Computed values

crystal, symmetry, case, functional, remark, result
dysprosium orthogallate, P63cm, -, r2SCAN, 4f moments left out, net magnetization 0.00 Bohr magnetons per atom
cubic perovskite cesium calcium fluoride, Pm-3m, "gap: G0W0, wavelength: 157, thickness: 500", "an independent-particle absorption spectrum (r²SCAN, shifted to G0W0's gap)", -, reciprocal dispersive power 120.6
CsAu2F7, P1, -, HSE06, -, calculated electronic band gap 3.97 eV
Ra2LaTaO6, R-3, -, r2SCAN, -, average electron effective mass 0.72 m_0